{"compound": "MgNiGa", "space_group": "P6̄2m", "method": "PBEsol+DMFT", "maximum PM-phase persistent d-shell moment [μ_B]": 0.086, "maximum equal-time d-shell moment [μ_B]": 0.956, "mass enhancement m*/m": 1.173}
{"compound": "Sc2NbB6", "space_group": "P6/mmm", "system": "C substituting for B, 16.7% C", "method": "PBEsol+DMFT", "maximum PM-phase persistent d-shell moment [μ_B]": 0.000, "maximum equal-time d-shell moment [μ_B]": 1.667}
{"compound": "HfVF6", "space_group": "Fm-3m", "system": "Cr substituting for V, 1 in 4", "method": "PBEsol+DMFT", "maximum PM-phase persistent d-shell moment [μ_B]": 3.924, "maximum equal-time d-shell moment [μ_B]": 3.943}
{"compound": "TaMoFe₄", "space_group": "F4̄3m", "method": "PBEsol+DMFT", "maximum PM-phase persistent d-shell moment [μ_B]": 0.911, "maximum equal-time d-shell moment [μ_B]": 2.025}